Computed values

Q: What does r2SCAN+rVV10 give for a bilayer of GaSe-type Ga2SSe (S-Ga-Ga-Se from the bottom) on HfS2 sliding from AbC AccA to AbC BaaB stacking (bottom-up stacking notation, uppercase anions, strained into a commensurate 1×1 cell) (remark: not checked against measurements)?
A: The interlayer binding energy (in AbC AccA stacking) is 16.01 meV/Å², the sliding energy barrier per cell from AbC AccA stacking is 18.22 meV per unit cell, the sliding barrier per area out of AbC AccA stacking is 1.583 meV Å⁻² and the activation energy for interlayer sliding from AbC BaaB stacking is 8.53 meV per unit cell.

Task: estimate the DFT (LDA) result for WS2, 6 layers, stacked AbA BcB CaC BcB CaC BcB (bottom-up stacking notation, uppercase anions) (remark: not checked against measurements; the LDA lacks long-range dispersion).
Answer: binding energy per pair of adjacent layers 12.10 meV Å⁻²

Task: estimate the r2SCAN+rVV10 result for a bilayer of MoSiGeN4 (N-Ge-N-Mo-N-Si-N from the bottom) on WSi2N4 sliding from AbBcBbA BaAcAaB to AbBcBbA CbBaBbC stacking (bottom-up stacking notation, uppercase anions, strained into a commensurate 1×1 cell) (remark: not checked against measurements).
Answer: interlayer binding energy (in AbBcBbA BaAcAaB stacking) 29.64 meV/Å², sliding barrier (out of AbBcBbA BaAcAaB stacking) 40.40 meV per unit cell, sliding barrier per area (out of AbBcBbA BaAcAaB stacking) 5.481 meV/Å², sliding barrier (out of AbBcBbA CbBaBbC stacking) 1.25 meV per unit cell and peak interlayer shear stress (out of AbBcBbA BaAcAaB stacking) 1170 MPa

Q: What does rev-vdW-DF2 give for an antiparallel bilayer of CdI2-type ZnCl2 on PtS2 sliding from AbC AcB to AbC BaC stacking (bottom-up stacking notation, uppercase anions, strained into a commensurate 1×1 cell) (remark: not checked against measurements; this method probably binds layers somewhat too strongly)?
A: The interlayer binding energy density in AbC AcB stacking is 15.01 meV Å⁻², the sliding barrier out of AbC AcB stacking is 12.67 meV per unit cell, the sliding barrier per area out of AbC AcB stacking is 1.162 meV Å⁻² and the sliding barrier out of AbC BaC stacking is 12.09 meV per unit cell.

Q: What does optB86b-vdW give for an antiparallel bilayer of H-WTe2 on GaS sliding from AbbA BaB to AbbA CbC stacking (sites lettered from the bottom, anions in capitals, strained to a common lattice) (remark: not checked against measurements; sensitive to the choice of valence shells)?
A: The interlayer binding energy (in AbbA BaB stacking) is 21.63 meV/Å², the interlayer sliding barrier out of the AbbA BaB stacking is 21.85 meV per unit cell, the sliding barrier per area (out of AbbA BaB stacking) is 1.992 meV/Å², the sliding barrier (out of AbbA CbC stacking) is 7.47 meV per unit cell and the peak interlayer shear stress (out of AbbA BaB stacking) is 417 MPa.

Task: estimate the optB86b-vdW result for a 4-layer stack of WSi2N4 in AbBcBbA BcCaCcB CaAbAaC AbBcBbA stacking (bottom-up stacking notation, uppercase anions) (remark: not checked against measurements; this method probably binds layers somewhat too strongly).
Answer: binding energy per pair of adjacent layers 27.57 meV Å⁻²